{"formula": "[NiF₂(OH)(H₂O)₃]⁻(aq)", "case": "distorted octahedral, triplet", "xc": "ωB97M-V/SMD//B3LYP-D4 with no outer waters", "WBO(Ni–F)": 0.20, "Ni–OH Wiberg bond index": 0.25, "lowest Ni–O(H2O) WBI": 0.11, "highest Wiberg bond index (WBI) between Ni and a coordinated water molecule": 0.13}